First-principles data

| Formula | Space group | Case | Functional | Remark | Result |
|---|---|---|---|---|---|
| cubic Mn$_6$FePd | No. 200 | - | PET-OMat-S (machine-learned potential) | not the ground state | v$_L$ (polycrystal) 5.031 km/s; polycrystalline transverse sound velocity 2.660 km/s; Θ$_D$ (elastic) 390.8 K |
| hexagonal TaN | No. 194 | - | r2SCAN | - | density of states within about 0.2 eV of the Fermi energy 0.146 states/eV per atom |
| tetragonal Fe$_6$PtAu | No. 123 | - | PET-OMat-S (machine-learned potential) | - | average volume per atom 13.2 Å³ per atom |
| cubic CsSrBr$_3$ | No. 221 | - | PBEsol | - | bulk modulus B 19 GPa |
| MoTe$_2$ | - | 2D sheet | LDA | - | electron affinity 3.91 eV |
| rhombohedral LiCuCl$_2$ | No. 166 | - | r2SCAN | - | CBM effective mass 0.40 m₀ |
| beta-Y$_2$Si$_2$O$_7$ | - | -3% biaxial strain in the (100) plane, other dimensions held | HSE06@PBE | - | calculated lowest direct band-gap energy E$_{dir}$ 6.739 eV |
| orthorhombic ZrTi$_2$VC$_4$ | No. 47 | -3.6% biaxial strain in the (001) plane, other dimensions held | PBE | - | mean nearest-neighbour distance 2.100 Å; minimum first-shell distance around Ti 2.117 Å; longest center-to-vertex distance in the Ti coordination polyhedron 2.193 Å |
| SnCdS2 | P4/mmm | - | LDA | - | bulk modulus B 76 GPa |
| monoclinic Ga$_2$AlBAs$_4$ | No. 6 | +1.5% uniaxial strain along [100], other dimensions held | revPBE+D3(BJ) | - | CBM effective mass 0.19 m₀ |
| rhombohedral MgZn$_4$S$_3$Se$_2$ | No. 160 | -1.6% biaxial strain in the (0001) plane | vdW-DF-cx | - | average volume per atom 21.6 Å³ per atom |
| orthorhombic BaSrNbTiO$_6$ | No. 47 | - | MACE-MPA-0 (machine-learned potential) | - | ΔH$_f$ -3.09 eV/atom |
| monoclinic Au$_2$BiAsO$_8$ | No. 5 | +3% uniaxial strain along [100] | PBEsol | - | calculated lowest direct band-gap energy E$_{dir}$ 1.094 eV |
| rhombohedral In$_6$AlP$_3$Sb$_4$ | No. 160 | - | r2SCAN | doubtful: it includes the strain energy of another functional's geometry | ΔH$_f$ -0.24 eV/atom |
| orthorhombic TiMo | No. 65 | +0.5% biaxial strain in the (001) plane | revPBE | - | density of states within about 0.2 eV of the Fermi energy 1.197 states/eV per atom; mean magnitude of the group velocity on the Fermi surface 4.409 10⁵ m/s |
| tetragonal TiW$_4$Ru$_5$ | No. 123 | - | PET-MAD-S 1.6 (machine-learned potential) | - | average volume per atom 14.7 Å³ per atom |